| formula | space group | case | method | result |
|---|---|---|---|---|
| NbAl | Cmmm | - | AM05 | density of states within about 0.2 eV of the Fermi level 0.460 states/eV per atom; mean Fermi velocity 5.432 10⁵ m/s |
| Al3P2As | P-3m1 | - | r2SCAN meta-GGA | lattice constant a 3.598 Å; lattice constant c 8.960 Å; density 3.601 g/cm³; mean distance to the nearest neighbour 2.532 Å; shortest distance from Al to its first shell of neighbours 2.505 Å; longest distance from Al to its first shell of neighbours 2.633 Å |
| InGaO3 | R-3 | ε_[1-100] = -2.4%, uniaxial | DFT (PBE) | energy relative to the unstrained cell 4.648 meV/atom |
| Ni4GeSi3 | Pm | - | DFT (PBE) | mean distance from the Ni site to its 10 nearest neighbours 2.518 Å |
| Ti2Cr2Ni4Si7 | I4/mmm | - | DFT (PBE) | lattice constant a 12.40 Å; lattice constant c 4.861 Å |
| HfTi2CN2 | P-3m1 | - | WC | calculated band gap 0.00 eV |
| SnMoS4 | P-6m2 | - | PET-MAD-S 1.6+D3(BJ) (machine-learned potential) | energy of formation -0.59 eV per atom |
| PtTi | P4/mmm | - | DFT (PBEsol) | calculated band gap 0.00 eV |